* In-Ga-Zn oxide (amorphous, 2:1:3 metal atomic ratio), In atom (bonded to 6 O at 2.06 to 2.63 Å), defect-free, quenched sample 3: HSE06 on r2SCAN geometries (remark: such values missed their lab check, which had only other elements; a learned potential made the glass; the sign means little, as η is near 1) quadrupole coupling C_Q of ¹¹⁵In 342 MHz
* aqueous cleavage of the Si-O bond of Si(OH)3-OAs(OH)2 (a cluster model of arsenic-doped oxide) by HO2⁻ (keeping its O-O bond), 3 further explicit waters, etchant at 1 mol/L, associative path: r2SCAN-D4/SMD//B3LYP-D4 (remark: this method missed its lab check) Gibbs energy barrier at 25 °C (largest rise from the reactants or any minimum reached first) 45.8 kJ/mol, log10 of the Eyring rate per bond in s⁻¹ (25 °C, 1 mol/L of etchant) 4.8
* monoclinic hafnium dioxide [No. 14], Nb–Ba defect pair (NbHf–BaHf), charge -2, spin 1/2, about C1 symmetry: DD-PBE0 on HSE06 geometries net spin on all the Ba atoms 0.00 electrons, net spin on all the Hf atoms 0.04 electrons, net spin on all the Nb atoms 0.75 electrons, net spin on all the O atoms 0.21 electrons
* pristine rhodium (111) substrate, C atom (in C3NiO3; bonded to O and Ni, and to Rh of the surface; one of 2 alike) of the adsorbed product of the step Ni(CO)4 → Ni(CO)3* + CO*, coverage 1.01 per nm²: RPBE ΔSCF on r2SCAN+rVV10 geometries (remark: not checked against measurements; the product may have lower forms) core-level C 1s binding-energy shift (relative to C bonded to O and Ni in gaseous Ni(CO)4, after adding the adsorbate-free surface's work function) -3.10 eV
* SiH3(NMe2) adsorbed on zinc-blende ZnS(110), with one H2S for each top Zn, a third of them split into SH and H, coverage 0.82 per nm², intact: r2SCAN+rVV10 (remark: the surface is metastable, as it has a lower form; at best metastable, as a reacted form is lower in r2SCAN+rVV10) deformation energy of the surface 0.17 eV, deformation energy of the adsorbate 0.05 eV, interaction energy of the deformed adsorbate and surface -0.76 eV, nonlocal dispersion term of the adsorption energy -0.27 eV
* zinc-blende silicon carbide, Cr-on-Si substitution (CrSi), net spin 1 μB at charge +1 and 2 μB at charge 0: HISS + one-dimensional multiphonon theory with HSE06 coupling (remark: other routes probably dominate; such values missed their lab check badly, and real capture can be far faster) direct multiphonon capture cross-section at 300 K (hole capture at charge 0) 1.5e-22 cm²
* reaction Ti(N(CH3)2)2Cl2* → Ti(N(CH3)2)Cl2* + N(CH3)2* on Al-terminated γ-TiAl(110) precovered with 7.3 Cl per nm², 1.37 nm² cell: harmonic transition-state theory on RPBE//rev-vdW-DF2 (remark: the surface itself rearranges; the layer rearranges into a lower form than its reference; the layer has a lower arrangement that the search missed; counts from the reactant's rearranged layer; the top may be too high, as its layer is in a higher form than the reactant's; the search may have missed a lower arrangement of the layer; may include a further rebuilding of the surface; the layer is metastable; may be too fast, as any rise to the separated fragments isn't counted; the reactant is unbound in this method, so this means little) log10 of the forward rate constant in s⁻¹ (200 °C) -20.8, log10 of the forward rate constant in s⁻¹ (300 °C) -15.6, log10 of the forward rate constant in s⁻¹ (400 °C) -11.9
* the reactant complex of the gas-phase abstraction Rh(MeCp)(chd) + OH → Rh(cyclo[C(CH2)CHCHCHCH])(chd) + H2O, doublet; chd: 1,3-cyclohexadiene: ωB97X-D3(BJ) C-H distance (bond that the reaction breaks) 1.10 Å, C-H Mayer bond order (bond that the reaction breaks) 0.93, O-H distance (bond that the reaction forms) 2.27 Å, O-H Mayer bond order (bond that the reaction forms) 0.03
* amorphous In-Zn oxide (In:Zn = 1:5), Zn atom (neighbours O at 1.86, 1.87 and 1.92 Å; nearest metal Zn at 2.75 Å; 2.21 Å from the defect) at an O vacancy (charge +2; the missing O was bonded to 4 Zn; nearest metals Zn at 2.2 Å, Zn at 2.2 Å, Zn at 2.3 Å, Zn at 2.6 Å and In at 2.9 Å): HSE06 on r2SCAN geometries (remark: such values missed their lab check; a learned potential made the glass) quadrupole coupling C_Q of ⁶⁷Zn 53.7 MHz, field-gradient asymmetry η 0.43
* amorphous In-Ga oxide (In:Ga = 2:1), H atom (of a hydroxyl; nearest O at 0.986 and 1.98 Å; its O has In at 2.15 Å (which has 5 O), In at 2.20 Å (6 O), In at 2.25 Å (6 O)) at interstitial H (charge +1; as a hydroxyl; nearest metals In at 2.5 Å, In at 2.7 Å, Ga at 2.7 Å, In at 2.7 Å and In at 2.9 Å): LAK on r2SCAN geometries (remark: such values missed their lab check, which had only other elements; a learned potential made the glass) quadrupole coupling C_Q of ²H 0.229 MHz, field-gradient asymmetry η 0.06
* interstitially incorporated Mo in amorphous Y$_{2}$Si$_{2}$O$_{7}$, charge +2, Fermi level at mid-gap, mean over cells' lowest sites: HSE06 on r2SCAN geometries (remark: not checked against measurements; a learned potential made the glass) solution energy (against a free Mo atom) -3.51 eV
* wurtzite aluminum nitride [No. 186], Zr–B defect pair (ZrAl–BAl), charge -1, spin 1, about Cs symmetry, nucleus: N with 1 B at 1.45 Å, 2 Al at 1.91 Å and 1 Zr at 2.13 Å, 2.13 Å from the atom with the most spin: DFT-HSE06 (remark: sensitive to the k-mesh; the sign means little, as η is near 1) quadrupole coupling eQVzz/h of ¹⁴N -0.68 MHz, field-gradient asymmetry η 0.93
* reaction PtCl2(CO)2* → PtCl2(CO)* + CO* on Si-terminated PtSi(011) (axes b < a < c) precovered with 2.5 H per nm², 1.58 nm² cell: optB88-vdW//rev-vdW-DF2 (remark: the same calculation in rev-vdW-DF2 missed its lab check on clean surfaces' barriers; a lower path, on which other bonds change too, may exist; any barrier to entering the layer is left out) energy of the transition state relative to the gas-phase reactant -1.57 eV
* amorphous In-Zn-O with In:Zn = 2:1, O atom (bonded to 3 In and 1 Zn at 1.94 to 2.33 Å), defect-free, quenched sample 3: DFT-r2SCAN (remark: such values missed their lab check; a learned potential made the glass; the sign means little, as η is near 1) quadrupole coupling C_Q of ¹⁷O 2.11 MHz, field-gradient asymmetry η 0.97
* polar orthorhombic (Pca21) Hf0.25Zr0.75O2 with Ba on 6.25% of the cation sites and compensating vacancies on 3.12% of the O sites, stress-free, one quasi-random Zr23Hf7Ba2O62 cell, uniform polarization reversal with oxygen crossing the cation planes, through Pbcm: r2SCAN+rVV10 mean travel of the anions relative to the cations 0.647 Å, effective charge of an anion over its travel -2.04 e
* H$_{2}$* dissociation to 2 H* on Ir(211) + 2.2 hfac/nm², 1.82 nm² cell, hfac: hexafluoroacetylacetonate: rev-vdW-DF2 (remark: this method missed its lab check on clean surfaces' barriers; it may split as it lands; the saddle is mainly another motion than the bond's breaking) activation barrier from the adsorbed reactant 0.06 eV
* Ta2N [P-3m1], free-standing 1.47 nm thick (0001) film, 9 atomic layers, both faces Ta-terminated and cut 1.26 Å above the next N layer: RPBE on rescaled r2SCAN geometries (remark: this method missed its lab check on elements' work functions) work function 4.69 eV
* Ta_6 cluster on the clean RuAl(110) surface, lowest form found, unreacted with the surface: RPBE (remark: the same calculation in r2SCAN+rVV10 missed its lab check) binding energy per atom against isolated adatoms (positive if bound) 0.02 eV, energy to detach one atom as an isolated adatom 0.13 eV, energy per atom relative to the bulk metal 0.73 eV, binding energy per atom against free atoms (positive if bound) 6.74 eV, energy to split into adsorbed clusters of 4 and 2 atoms 0.90 eV, energy to split into adsorbed clusters of 3 and 3 atoms 0.75 eV
* RuTi [No. 221], Os diffusing by the vacancy mechanism, on Ti's site, paired with a vacancy of Ti: DFT-r2SCAN Bader charge of Os (in the lowest state) -0.53 e, magnetic moment of Os (in the lowest state) 0 μB, relaxation volume (in the lowest state) -7.6 Å³, shortest Os-Ru distance (in the lowest state) 2.63 Å, shortest Os-Ti distance (in the lowest state) 3.00 Å
* the reactant complex of the gas-phase abstraction Ta((CH3)3CN)(N(CH3)2)3 + CH3 → Ta(CH3C(CH2)(CH3)N)(N(CH3)2)3 + CH4, doublet: PW6B95-D3(BJ)//ωB97X-D3(BJ) (remark: not checked against measurements) enthalpy at 298 K relative to the separated reactants -6.3 kJ/mol
* chlorine interstitial defect in amorphous In-Ga-Zn oxide of metal composition In:Ga:Zn = 5:1:6, Fermi level at the conduction band minimum, against ½Cl2: DD-PBE0 (remark: a learned potential made the glass; not checked against measurements) standard deviation over sites of the formation energy (charge -1) 0.29 eV
* hydroxylated hexagonal La$_{2}$O$_{3}$(0001) with a surface OH concentration of 10.0 × 10¹⁴ cm⁻², N atom (in C6H18N3Ti; bonded to 2 C and Ti; accepting an H bond from O; one of 3 alike) of the adsorbed product of the step O-H* + Ti(NMe2)4 → O-Ti(NMe2)3* + HNMe2, coverage 0.83 per nm²: r2SCAN ΔSCF on r2SCAN+rVV10 geometries (remark: not checked against measurements; one of several forms of this termination; the surface is metastable, as it has a lower form; the product may have lower forms) initial-state part of the N 1s shift (relative to N bonded to 2 C and Ti in gaseous Ti(NMe2)4) -0.79 eV
* CuAu-I ordered InGaAs2 [P-4m2], Cu on Ga's site, net spin 1 μB at charge -1 and 0 μB at charge -2: DFT-r2SCAN (remark: one charge would lose its carrier to a band) mass-weighted displacement ΔQ between the charge states (-1/-2) 1.90 amu^½ Å, largest displacement of an atom between the charge states (-1/-2) 0.06 Å
* the gas-phase oxidative addition Pt(CH3)2(CO) + Cl2 → Pt(CH3)2Cl2(CO): ωB97X-D3(BJ) Cl-Cl distance (broken bond, in the product) 4.58 Å, Cl-Cl Mayer bond order (broken bond, in the product) 0.12, Pt-Cl distance (new bond in the product) 2.29 Å, Pt-Cl Mayer bond order (new bond in the product) 0.81, Hirshfeld charge on the Pt in the product 0.49 e